compound & system & method & remark & result \\
\hline
α-Ga$_{2}$O$_{3}$:Ta (R-3c) with Ta_Ga on 3.12% of Ga sites, 1.3×10²¹ cm⁻³ & neutral dopant array, unrelaxed cell (undoped r2SCAN lattice), site symmetry 1, SOC off & LAK on r2SCAN geometries & not checked against measurements; another form is close in energy, and other methods may prefer it & Fermi level above the conduction band edge (undoped host with as many electrons in jellium) 1.261 eV \\
F-43m ZnSe host with iodine incorporated at 3.12% of the selenium lattice positions (6.9×10²⁰ cm⁻³) & periodic neutral impurities, r2SCAN lattice of the undoped host, spin-orbit coupling neglected & TASK on r2SCAN geometries & not checked against measurements & Fermi level above the conduction band edge (undoped host with as many electrons in rigid bands) 1.035 eV; density of states at the Fermi level (undoped host with as many electrons in rigid bands) 2.1e+21 per eV per cm³ \\
bulk ZnO (P63mc) in which bismuth occupies 6.25% of the zinc positions (impurity density 2.6×10²¹ cm⁻³) & periodic neutral impurities, r2SCAN lattice of the undoped host, spin-orbit coupling neglected & LAK on r2SCAN geometries & not checked against measurements; the Fermi level is uncertain & Fermi level above the conduction band edge 0.989 eV \\
Te-doped GaAlAs$_{2}$ (P-4m2, 1.4×10²¹ cm⁻³, 6.25% of As sites substituted) & ordered alloy, periodic dopants in charge state q = 0, undoped lattice parameters from r2SCAN, w/o SOC & LAK on r2SCAN geometries & not checked against measurements & Fermi level above the conduction band edge (undoped host with as many electrons in rigid bands) 0.498 eV; density of states at the Fermi level (undoped host with as many electrons in rigid bands) 7.5e+21 per eV per cm³ \\